DFT results

Within rev-vdW-DF2, Al(iPrNC(CH3)NiPr)Cl$_{2}$ on Al-terminated Ni$_{2}$Al$_{3}$(10$\bar{1}$1) (iPr-amd: N,N'-diisopropylacetamidinate) (remark: some starts fell apart, so it may be short-lived) is found to have a zero-point energy change on adsorption of -0.03 eV, a net Bader charge on the adsorbate of -1.77 e, a work function change on adsorption (one adsorbate per 1.93 nm²) of -0.07 eV and a highest harmonic wavenumber of the adsorbate of 3063 cm-1. cyclo[CH$_{2}$CH$_{2}$CH$_{2}$CH$_{2}$CH$_{2}$CH$_{2}$CH$_{2}$CH$_{2}$](ads) on Rh(100) was studied in rev-vdW-DF2, where its zero-point energy change on adsorption equals -0.09 eV, its net Bader charge on the adsorbate equals 0.04 e, its work function change on adsorption (one adsorbate per 1.16 nm²) equals -0.83 eV and its highest harmonic wavenumber of the adsorbate equals 2959 cm-1. Within rev-vdW-DF2, HF adsorbed on Co/Si-terminated CoSi2(110) is found to have a zero-point energy change on adsorption of 0.03 eV, a net Bader charge on the adsorbate of -0.09 e, a work function change on adsorption (one adsorbate per 1.21 nm²) of 0.37 eV and a highest harmonic wavenumber of the adsorbate of 3524 cm-1. CH2CCHCCH adsorbed on Al-terminated NiAl(100) was studied in rev-vdW-DF2, where its zero-point energy change on adsorption equals 0.04 eV, its net Bader charge on the adsorbate equals -3.33 e, its work function change on adsorption (one adsorbate per 1.0 nm²) equals -0.18 eV and its highest harmonic wavenumber of the adsorbate equals 3051 cm-1. Ni(CH2CHCH2)Cp adsorbed on Ni/Si-terminated NiSi(010) (axes b < a < c) was studied in rev-vdW-DF2, where its zero-point energy change on adsorption equals -0.03 eV, its net Bader charge on the adsorbate equals -1.27 e and its work function change on adsorption (one adsorbate per 1.16 nm²) equals -1.13 eV. ZrI$_{3}$* on Al-terminated D0₂₃ (tI16) ZrAl$_{3}$(110) was studied in rev-vdW-DF2, where its zero-point energy change on adsorption equals 0.01 eV, its net Bader charge on the adsorbate equals -0.51 e, its work function change on adsorption (one adsorbate per 1.47 nm²) equals 0.33 eV and its highest harmonic wavenumber of the adsorbate equals 184 cm-1.